DFT results

* LuTiN$_{2}$ (R$\bar{3}$m, rhombohedral): GGA-PBEsol average DOS within approximately ±0.2 eV of the Fermi level 0.323 states/eV per atom, average Fermi velocity 5.885 10⁵ m/s, Voigt–Reuss–Hill shear modulus 176.5 GPa, VRH-averaged elastic modulus E 424.4 GPa, elastic constant C$_{11}$ 456.6 GPa, elastic constant C$_{12}$ 117.4 GPa